First-principles data

SrGaCmO4 (I4mm) | DFT (r2SCAN) | m* of holes parallel to the (001) plane: 2.1 m_0 | c-axis hole effective mass: 3.2 m_0
PdK2Te3O12 (R-3m) | DFT (r2SCAN) | m* of holes parallel to the (001) plane: 5.3 m_0 | c-axis hole effective mass: 2.4 m_0
Pb3FeF9·H2O (P-1) | r²SCAN+U | effective hole mass mh parallel to [1−10]: 3.7 m_0 | effective hole mass mh parallel to [110]: 13 m_0
AgCrZrS4 (Cm) | DFT (r2SCAN) | hole effective mass at 13 degrees from the direction perpendicular to the ab plane: 0.35 m_0 | hole eff. mass (b direction): 1.3 m_0 | hole effective mass mh* at 13° from [100]: 1.9 m_0
Cr2AgTbO8 (I-4m2) | DFT (r2SCAN) | m* of holes parallel to the (001) plane: 3.7 m_0 | c-axis hole effective mass: 4.1 m_0
KTl2BiBr6 (R3) | r²SCAN+rVV10 | m* of holes parallel to the (001) plane: 2.8 m_0 | c-axis hole effective mass: 11 m_0
Rb2UPu2S6 (C2/m) | r²SCAN+rVV10 | hole effective mass along a: 4.4 m_0 | hole eff. mass (b direction): 6.0 m_0
ScAgCaCl6 (P-31c) | r²SCAN+rVV10 | m* of holes parallel to the (001) plane: 1.9 m_0 | c-axis hole effective mass: 1.6 m_0
C22H26N4O2S2 (P-1) | r²SCAN+rVV10 | hole effective mass mh* at 8° from [100]: 14 m_0
V4MgO8 (Pm) | r²SCAN+U | hole effective mass along a: 2.3 m_0 | hole eff. mass (b direction): 3.1 m_0 | hole effective mass perpendicular to the ab plane: 29 m_0
BiRh2Ti2Sb (Pm) | DFT (r2SCAN) | hole eff. mass (b direction): 0.81 m_0 | effective hole mass along a direction tilted 8° from the normal to the b–c plane: 0.91 m_0 | mh* (8° from c): 1.1 m_0
Al2NiS4 (R-3m) | r²SCAN+rVV10 | m* of holes parallel to the (001) plane: 0.70 m_0
AgMgSe2O6 (C2/m) | DFT (r2SCAN) | hole eff. mass (b direction): 5.3 m_0 | mh* (2° from c): 5.5 m_0
I2O5 (P21/c) | DFT (r2SCAN) | effective hole mass along a direction tilted 4° from the normal to the b–c plane: 2.6 m_0 | hole eff. mass (b direction): 5.2 m_0 | mh* (4° from c): 12 m_0
Cd2Ti3O8 (C2/m) | DFT (r2SCAN) | effective mass of holes normal to the (100) plane: 1.7 m_0 | hole eff. mass (b direction): 1.8 m_0 | c-axis hole effective mass: 3.0 m_0
TiNa2Sb2S6 (C2/m) | DFT (r2SCAN) | hole eff. mass (b direction): 0.13 m_0 | hole effective mass mh* at 2° from [100]: 0.25 m_0 | hole effective mass at 2 degrees from the direction perpendicular to the ab plane: 3.6 m_0